Mg2Pd [I4/mcm], (100) surface, 6.3 Å film; HISS (remark: doubtful: it includes the strain energy of another functional's geometry); surface formation energy: 1.23 J/m^2
cubic InAs [F4̄3m]; r²SCAN; unit cell dimension a: 6.108 Å; vs experimental value: a = 6.06 Å (300 K)
TaNbMoP₃ [Amm2], neutral phosphorus vacancy (VP) (next to 2 Nb and 4 Ta), 30-atom host supercell; PBEsol; electronic DOS in a window of about ±0.4 eV centered on the Fermi energy: 0.419 states/eV per atom
HfCoNiGa(110) surface [F4̄3m], t_film = 4.2 Å; PBEsol+DMFT; largest persistent d-electron local moment in the paramagnet: 0.273 Bohr magnetons; largest unscreened (instantaneous) d-shell local moment: 1.454 Bohr magnetons; effective mass enhancement: 1.327